{"formula": "intermetallic Ti3Rh", "sg": "Pm-3n", "xc": "HISS", "density of states within about 0.2 eV of the Fermi energy [states/eV per atom]": 0.873}
{"formula": "Cd3Zn2Te5 (cadmium zinc telluride)", "sg": "I-4m2", "xc": "PET-OMAD-S (machine-learned potential)", "bulk modulus B [GPa]": 42}